DFT results

Compound; Case; Theory; Result
isolated neutral Cs–Lu atom pair; lowest electronic state found; scalar-relativistic r2SCAN; "ΔE from the lowest to the next-lowest electronic configuration found at R = 2.4 Å 0.50 eV; ΔE from the lowest to the next-lowest electronic configuration found at R = 2.6 Å 0.55 eV; ΔE from the lowest to the next-lowest electronic configuration found at R = 2.8 Å 0.56 eV; ΔE from the lowest to the next-lowest electronic configuration found at R = 3 Å 0.53 eV; ΔE from the lowest to the next-lowest electronic configuration found at R = 3.25 Å 0.43 eV"
isolated neutral Pd–Te atom pair; lowest electronic state found; scalar-relativistic r2SCAN; "ΔE from the lowest to the next-lowest electronic configuration found at R = 0.35 Å 0.01 eV; ΔE from the lowest to the next-lowest electronic configuration found at R = 0.5 Å 0.82 eV; ΔE from the lowest to the next-lowest electronic configuration found at R = 0.6 Å 0.92 eV; ΔE from the lowest to the next-lowest electronic configuration found at R = 1.2 Å 0.14 eV; ΔE from the lowest to the next-lowest electronic configuration found at R = 1.3 Å 0.24 eV; ΔE from the lowest to the next-lowest electronic configuration found at R = 1.4 Å 0.43 eV"
an isolated pair of neutral Na and Tl atoms; lowest electronic state found; scalar-relativistic r2SCAN; "ΔE from the lowest to the next-lowest electronic configuration found at R = 1.5 Å 0.33 eV; ΔE from the lowest to the next-lowest electronic configuration found at R = 1.6 Å 0.25 eV; ΔE from the lowest to the next-lowest electronic configuration found at R = 1.8 Å 0.07 eV; ΔE from the lowest to the next-lowest electronic configuration found at R = 2 Å 0.15 eV; ΔE from the lowest to the next-lowest electronic configuration found at R = 2.2 Å 0.39 eV; ΔE from the lowest to the next-lowest electronic configuration found at R = 2.4 Å 0.32 eV"
isolated neutral K–Ga atom pair; lowest electronic state found; scalar-relativistic r2SCAN; "ΔE from the lowest to the next-lowest electronic configuration found at R = 2.4 Å 0.38 eV; ΔE from the lowest to the next-lowest electronic configuration found at R = 2.6 Å 0.08 eV; ΔE from the lowest to the next-lowest electronic configuration found at R = 2.8 Å 0.16 eV"